Simulation summary

MgZn$_{4}$O$_{5}$ [C2/m] (+2.25% uniaxial strain parallel to [001]) was studied in r2SCAN, where its effective mass of electrons equals 0.24 mₑ.
K$_{2}$Na$_{2}$H$_{4}$SeS$_{3}$ [Cm] was studied in PBE, where its effective mass of electrons equals 0.36 mₑ.
InBN$_{2}$ [P3m1] was studied in WC, where its effective mass of electrons equals 0.17 mₑ.
Na$_{2}$H$_{2}$OSe [Pm] was studied in LDA, where its effective mass of electrons equals 0.32 mₑ.
HfSi$_{2}$O$_{6}$ [C222] (+1% uniaxial strain parallel to [010]) was studied in PBE, where its effective mass of electrons equals 0.59 mₑ.
Li$_{2}$TaNbO$_{6}$ [R-3] (-0.75% uniaxial strain parallel to [1-100]) was studied in PBE (remark: doubtful), where its effective mass of electrons equals 0.63 mₑ.
h-BN (-3% axial strain along [11-20] at fixed cross-section) was studied in GFN1-xTB (tight binding), where its effective mass of electrons equals 0.70 mₑ.
TiSi$_{2}$O$_{6}$ [C222] was studied in PBE (remark: doubtful), where its effective mass of electrons equals 3.41 mₑ.